Computed values

When solid C6H20N4Si (SMILES CN(C)N[Si](C)(C)NN(C)C) (molecular crystal, space group P-1, Z = 2 in the primitive cell) is calculated with r2SCAN-D4//rev-vdW-DF2 (remark: the same calculation in rev-vdW-DF2 missed its lab check on differences between like compounds; melting and decomposition are ignored), the log10 VP (Pa, -25 °C) is 0.8.
When solid Hf(C6H10NO)2(NEt2)2 (C6H10NO has SMILES CN=C(C)C=C(C)[O-]) (molecular solid, C2/c, 2 f.u. per primitive cell, assumed isostructural with the zirconium analogue) is calculated with r2SCAN-D4//rev-vdW-DF2 (remark: the same calculation in rev-vdW-DF2 missed its lab check on differences between like compounds; melting and decomposition are ignored; this method overstates metal-organics' vapor pressures, on average over tenfold), the log10 VP (Pa, 25 °C) is -2.0, the log10 VP (Pa, 100 °C) is 2.1, the log10 VP (Pa, 150 °C) is 4.1, the log10 VP (Pa, 200 °C) is 5.6 and the sublimation point at 1 Torr is 373 K.
We ran r2SCAN+rVV10//rev-vdW-DF2 on solid Mg(C6H8B)2 (C6H8B has SMILES CB1C=C[CH-]C=C1) (molecular crystal, space group P21/c, Z = 2 in the primitive cell) (remark: the same calculation in rev-vdW-DF2 missed its lab check on differences between like compounds; melting and decomposition are ignored; a very soft mode may overstate the entropy and pressure) and found that its log10 VP (Pa, 25 °C) is -0.1, its log10 VP (Pa, 75 °C) is 2.2, its log10 VP (Pa, 125 °C) is 4.0 and its sublimation point at 1 Torr is 346 K.
When solid Gd(C12H22NO2)3 (C12H22NO2 has SMILES CCC(C=C([O-])C(C)(C)C)=NCCOC) (molecular solid, P-1, 2 f.u. per primitive cell, assumed isostructural with the neodymium analogue) is calculated with r2SCAN+rVV10//rev-vdW-DF2 (remark: the same calculation in rev-vdW-DF2 missed its lab check on differences between like compounds; melting and decomposition are ignored), the log10 VP (Pa, 25 °C) is -13.9, the log10 VP (Pa, 225 °C) is -0.5, the log10 VP (Pa, 275 °C) is 1.3, the log10 VP (Pa, 325 °C) is 2.7 and the sublimation point at 1 Torr is 576 K.